According to HISS + transition-state theory with r2SCAN prefactors, O vacancy in amorphous In–Ga–O with a cation ratio In:Ga of 1:5 (simulation cell of 180 atoms, sample ID 7) (remark: a learned potential made the glass; not checked against measurements) has a log10 of the diffusivity's Arrhenius prefactor in cm²/s (charge +2, 100 to 400 °C) of -2.4.
At the HSE06 + transition-state theory with r2SCAN prefactors level, H at an interstitial site in amorphous In-Ga-Zn oxide (In:Ga:Zn = 3:1:2 at. ratio) (simulation cell of 168 atoms, sample ID 7) (remark: a learned potential made the glass; the activation energy is too high, to judge by measurements) shows a log10 of the diffusivity's Arrhenius prefactor in cm²/s (charge +1, 100 to 400 °C) of -0.7.
At the HISS + transition-state theory with r2SCAN prefactors level, an O vacancy in amorphous In-Zn oxide (In:Zn = 1:1) (162-atom sample no. 3) (remark: a learned potential made the glass; not checked against measurements; corrected for the glass's own relaxation) shows a log10 of the diffusivity's Arrhenius prefactor in cm²/s (charge +2, 100 to 400 °C) of -2.4.
According to r2SCAN + transition-state theory, H at an interstitial site in amorphous In-Ga-Zn oxide (In:Ga:Zn = 5:1:6 at. ratio) (simulation cell of 162 atoms, sample ID 3) (remark: a learned potential made the glass; the activation energy is too high, to judge by measurements) has a log10 of the diffusivity's Arrhenius prefactor in cm²/s (charge +1, 100 to 400 °C) of -0.9.
At the r2SCAN + transition-state theory level, interstitial H in amorphous Ga-Zn oxide (Ga:Zn = 2:1) (168-atom sample no. 8) (remark: a learned potential made the glass; the activation energy is too high, to judge by measurements) shows a log10 of the diffusivity's Arrhenius prefactor in cm²/s (charge +1, 100 to 400 °C) of -1.4.